{"formula": "Pd₄Ge(113) surface", "sg": "P1̄, #2", "xc": "RPBE", "surface energy [J/m^2]": 1.0}
{"formula": "Nd₃AgSiS₇(303̄1) surface", "sg": "P6₃, #173", "xc": "r2SCAN+rVV10", "remark": "perhaps lowered by a distortion", "surface energy [J/m^2]": 0.9}
{"formula": "Na₂MgSiO₄(011) surface", "sg": "Pc, #7", "xc": "r2SCAN", "remark": "may be polar", "surface energy [J/m^2]": 1.0}
{"formula": "Ba11Sr4CdO16", "sg": "I4/mmm", "case": "(001) surface", "xc": "r2SCAN", "surface energy [J/m^2]": 0.4}
{"formula": "Ca₇Mg₄CdO₁₂(202̄1) surface", "sg": "P3m1, #156", "xc": "r2SCAN", "surface energy [J/m^2]": 1.2}
{"formula": "Ti₂ReOs(211) surface", "sg": "Fm3̄m, #225", "xc": "r2SCAN+rVV10", "surface energy [J/m^2]": 3.6}
{"formula": "Sr₁₅PbCo₈Nb₈O₄₈(111) surface", "sg": "F4̄3m, #216", "case": "no spin", "xc": "r2SCAN+U", "surface energy [J/m^2]": 1.7}
{"formula": "Mg4Ag3Sn", "sg": "R-3m", "case": "(0001) surface", "xc": "r2SCAN", "surface energy [J/m^2]": 0.8}
{"formula": "NaGeN(112̄0) surface", "sg": "P6₃mc, #186", "xc": "r2SCAN", "surface energy [J/m^2]": 0.8}
{"formula": "ThFe₂SiC(112) surface", "sg": "Cmcm, #63", "case": "no spin", "xc": "PBEsol", "surface energy [J/m^2]": 1.9}
{"formula": "NbMo(210) surface", "sg": "Pm3̄m, #221", "xc": "r2SCAN", "surface energy [J/m^2]": 3.0}
{"formula": "CeMgPd(101̄1) surface", "sg": "P6̄2m, #189", "xc": "r2SCAN", "surface energy [J/m^2]": 1.1}
{"formula": "ScNi₆Zn₆(011) surface", "sg": "Immm, #71", "case": "no spin", "xc": "r2SCAN", "surface energy [J/m^2]": 1.6}
{"formula": "Zr₂Au₃(112) surface", "sg": "P4/nmm, #129", "xc": "PBEsol", "surface energy [J/m^2]": 1.7}
{"formula": "Th5Ge3", "sg": "P63/mcm", "case": "(10-11) surface", "xc": "r2SCAN+rVV10", "surface energy [J/m^2]": 1.5}
{"formula": "NbFeGe(120) surface", "sg": "P6̄2m, #189", "xc": "r2SCAN", "surface energy [J/m^2]": 2.1}
{"formula": "LaPt2Ge2", "sg": "P21/c", "case": "(001) surface", "xc": "r2SCAN", "surface energy [J/m^2]": 1.1}
{"formula": "orthorhombic sodium tantalate(010) surface", "sg": "Pnma, #62", "xc": "r2SCAN", "remark": "may be polar", "surface energy [J/m^2]": 1.8}
{"formula": "Sb₃Se₄(101) surface", "sg": "C2/m, #12", "xc": "r2SCAN+rVV10", "remark": "perhaps lowered by a distortion", "surface energy [J/m^2]": 0.1}
{"formula": "Fe₂NiGa(311) surface", "sg": "F4̄3m, #216", "xc": "r2SCAN", "surface energy [J/m^2]": 2.2}
{"formula": "Ta₂VC₃(101̄) surface", "sg": "C2/m, #12", "xc": "r2SCAN", "surface energy [J/m^2]": 1.6}
{"formula": "LaSbS₃(001) surface", "sg": "Pna2₁, #33", "xc": "r2SCAN", "surface energy [J/m^2]": 0.3}
{"formula": "YPt₂Sn(101̄6) surface", "sg": "P6₃/mmc, #194", "xc": "r2SCAN+rVV10", "surface energy [J/m^2]": 1.6}
{"formula": "Sc₅GeS₅(201̄) surface", "sg": "C2/m, #12", "xc": "r2SCAN", "surface energy [J/m^2]": 0.7}